At the DD-PBE0 on HSE06 geometries level, the Vac(C)-Vac(C) complex in 4H-carborundum (4H polytype, charge +1, spin 1/2, on the hexagonal site of C and the quasi-cubic site of C, about Cs symmetry, nucleus: C with 4 Si at 1.86 to 1.90 Å, 1.86 Å from the atom with the most spin, mean of 2 alike) shows an isotropic HFCC for ¹³C of 24.6 MHz, a dipolar part of the ¹³C hyperfine interaction, (A∥ − A_iso)/2 of 5.47 MHz and a net unpaired spin inside the atomic Voronoi polyhedron of 0.055 electrons.